According to HSE06, the Ba–W complex (BaHf–WHf) in monoclinic HfO2 [P21/c] (charge +1, spin 1/2, about C1 symmetry) (remark: a lower, rearranged state exists) has a net spin on all the Ba atoms of 0.02 electrons, a net spin on all the Hf atoms of -0.03 electrons, a net spin on all the O atoms of 1.01 electrons and a net spin on all the W atoms of 0.00 electrons.